Calculated properties

With PBEsol on r2SCAN+rVV10 geometries, we obtain for perovskite BaTiO₃ with 1 La_Ba and 1 Li_Ba substitutions in 8 formula units (most favorable arrangement found, cell and ions relaxed, space group P4mm, referred to pseudo-cubic axes a ≤ b ≤ c) (remark: not checked against measurements) a site-averaged aa component of the La Born effective charge tensor of 4.20 e, a site-averaged b-axis Born effective charge of lanthanum of 4.20 e, an average Born effective charge of La along the c axis of 4.18 e, a site-averaged aa component of the Ti Born effective charge tensor of 6.92 e, a site-averaged b-axis Born effective charge of titanium of 6.92 e and an average Born effective charge of Ti along the c axis of 5.51 e.